compound  space group  case  method  remark  result
Si2N2O  Cmc21  -2.4% biaxial strain in the (001) plane  DFT (PBE)  -  energy relative to the unstrained cell 13.96 meV/atom; mean in-plane stress, positive in tension -7.029 GPa
MoWS2Te2  P-6m2, hexagonal  shear strain of +2.25% between the [11-20] and [0001] directions  r2SCAN+rVV10  -  energy relative to the unstrained cell 0.576 meV/atom; shear stress 0.378 GPa
Ge3Sn  P21/m, monoclinic  (001) plane strained biaxially by -0.8%  PET-OMAD-S (machine-learned potential)  -  energy relative to the unstrained cell 1.019 meV/atom; mean in-plane stress, positive in tension -0.797 GPa
Zn2GeSiN4  Pc, monoclinic  [001] axis strained uniaxially by -1.2%  PET-MAD-S 1.6 (machine-learned potential)  -  energy relative to the unstrained cell 1.485 meV/atom; uniaxial stress, positive in tension -3.590 GPa
AlGa2PAs2  Imm2, orthorhombic  (001) plane strained biaxially by +1%  GFN1-xTB (tight binding)  -  energy relative to the unstrained cell 1.276 meV/atom; mean in-plane stress, positive in tension 0.877 GPa
HfSrTe6  -  ultrathin sheet, +2% equibiaxial in-plane strain  MACE-MPA-0 (machine-learned potential)  -  energy relative to the unstrained cell 8.050 meV/atom; mean in-plane stress, positive in tension 2.579 N/m
Ba2Sb2O5  P21/c  -1% biaxial strain in the (001) plane  CHGNet 0.3.0 (machine-learned potential)  -  energy relative to the unstrained cell 0.951 meV/atom; mean in-plane stress, positive in tension -0.790 GPa
Zn5S3Se2  R3m, rhombohedral  [1-100] axis strained uniaxially by -1%  Stillinger-Weber (force field)  -  energy relative to the unstrained cell 0.545 meV/atom; uniaxial stress, positive in tension -0.828 GPa
TiSiO4  Cmmm, orthorhombic  (001) plane strained biaxially by +1%  r2SCAN meta-GGA  -  energy relative to the unstrained cell 2.321 meV/atom; mean in-plane stress, positive in tension 4.528 GPa
ZrHfO4  P-4m2, tetragonal  (001) plane strained biaxially by +0.8%  DFT (PBE)  -  energy relative to the unstrained cell 2.492 meV/atom; mean in-plane stress, positive in tension 4.369 GPa
GaInO3  R32, rhombohedral  (0001) plane strained biaxially by -0.5%  PET-OMat-S (machine-learned potential)  -  energy relative to the unstrained cell 0.614 meV/atom; mean in-plane stress, positive in tension -1.696 GPa
CdI2-type HfS2  -  (0001) plane strained biaxially by +3%  PBE+D3(BJ)  -  energy relative to the unstrained cell 18.99 meV/atom; mean in-plane stress, positive in tension 4.582 GPa
ScGaMgO4  R3m  +1.5% biaxial strain in the (10-10) plane  PET-MAD-S 1.6 (machine-learned potential)  -  energy relative to the unstrained cell 3.987 meV/atom; mean in-plane stress, positive in tension 3.754 GPa
MgGeN2  P3m1, trigonal  (0001) plane strained biaxially by -1%  DFT (PBEsol)  -  energy relative to the unstrained cell 2.549 meV/atom; mean in-plane stress, positive in tension -3.308 GPa
Zn3MgO4  P3m1, trigonal  (0001) plane strained biaxially by -1.6%  rigid-ion Morse (force field)  -  energy relative to the unstrained cell 3.488 meV/atom; mean in-plane stress, positive in tension -3.059 GPa
Cs6OBr4  R-3c, rhombohedral  (0001) plane strained biaxially by -0.8%  DFT (PBE)  -  energy relative to the unstrained cell 0.362 meV/atom; mean in-plane stress, positive in tension -0.148 GPa
Zn3Cd2Se4Te  Imm2, orthorhombic  (001) plane strained biaxially by +1.5%  PET-OMAD-S+D3(BJ) (machine-learned potential)  -  energy relative to the unstrained cell 1.890 meV/atom; mean in-plane stress, positive in tension 0.808 GPa
Ga2InScO6  Cm, monoclinic  (001) plane strained biaxially by +1%  MACE-MPA-0 (machine-learned potential)  -  energy relative to the unstrained cell 1.633 meV/atom; mean in-plane stress, positive in tension 2.100 GPa
Zr3GeO8  I-42m, tetragonal  (001) plane strained biaxially by +1.6%  DFT (PBEsol)  -  energy relative to the unstrained cell 7.983 meV/atom; mean in-plane stress, positive in tension 7.575 GPa
TaV2W3  Cmmm  +1.5% uniaxial strain along [100], other dimensions held  DFT-LDA  doubtful  energy relative to the unstrained cell 3.977 meV/atom
defect chalcopyrite Ga2CdTe4  -  [001] axis strained uniaxially by -1.5%  DFT (PBEsol)  -  energy relative to the unstrained cell 0.596 meV/atom; uniaxial stress, positive in tension -0.385 GPa
K2TaNbO6  P4mm  -1% biaxial strain in the (001) plane  SevenNet-l3i5 (machine-learned potential)  -  energy relative to the unstrained cell 2.856 meV/atom; mean in-plane stress, positive in tension -3.388 GPa
CoPd  P3m1  -2.4% uniaxial strain along [0001]  PET-OMat-S (machine-learned potential)  -  energy relative to the unstrained cell 5.945 meV/atom; uniaxial stress, positive in tension -5.958 GPa
beta-Sn  I41/amd  -1.6% uniaxial strain along [110]  GFN1-xTB (tight binding)  -  energy relative to the unstrained cell 1.342 meV/atom; uniaxial stress, positive in tension -1.232 GPa
FeB-type TiSi  Pnma  -0.8% uniaxial strain along [010]  PET-OMat-S (machine-learned potential)  -  energy relative to the unstrained cell 0.596 meV/atom; uniaxial stress, positive in tension -1.537 GPa
Ga3AlP4  Pmm2  +2.25% shear strain between [100] and [010]  PW91  -  energy relative to the unstrained cell 1.150 meV/atom; shear stress 0.774 GPa
NaNbO3  R3m  +0.8% biaxial strain in the (0001) plane  DFT (PBEsol)  -  energy relative to the unstrained cell 1.147 meV/atom; mean in-plane stress, positive in tension 2.169 GPa
SnGe9  Imm2, orthorhombic  [100] axis strained uniaxially by +1.5%  CHGNet 0.3.0 (machine-learned potential)  -  energy relative to the unstrained cell 0.289 meV/atom; uniaxial stress, positive in tension 0.284 GPa
Mo3WNb2  Cmm2, orthorhombic  (001) plane strained biaxially by -1%  SevenNet-l3i5 (machine-learned potential)  -  energy relative to the unstrained cell 2.328 meV/atom; mean in-plane stress, positive in tension -2.329 GPa
GaCuSe2  P63/mmc, hexagonal  (0001) plane strained biaxially by +1.5%  DFT (PBEsol)  -  energy relative to the unstrained cell 2.752 meV/atom; mean in-plane stress, positive in tension 1.332 GPa
Te5Se7  P1, triclinic  (001) plane strained biaxially by +2%  DFT (PBEsol)  -  energy relative to the unstrained cell 3.930 meV/atom; mean in-plane stress, positive in tension 1.256 GPa
TiZnO3  Pna21, orthorhombic  +3% (001) biaxial strain, out-of-plane dimension fixed  rigid-ion Morse (force field)  doubtful  energy relative to the unstrained cell 16.34 meV/atom; mean in-plane stress, positive in tension 7.419 GPa